Computed values

compound, system, theory, remark, result
Ru(0001) with adsorbed AlF2, -, rev-vdW-DF2, -, shortest bond from adsorbate Al to surface Ru 2.59 Å; shortest bond from adsorbate F to surface Ru 2.32 Å; longest Al-F bond length within the adsorbate 1.74 Å
Al(CH3)2* on RuAl(100) (Al-terminated) with 22.3 Ru per nm² pre-adsorbed, 1.07 nm² cell, rev-vdW-DF2, the program warned about an electronic state; an adsorbed state may be short-lived; the layer is metastable, shortest bond from adsorbate Al to surface Ru 2.52 Å; shortest bond from adsorbate C to surface Ru 2.17 Å; Al-C bond length within the adsorbate 2.35 Å; longest C-H bond length within the adsorbate 1.12 Å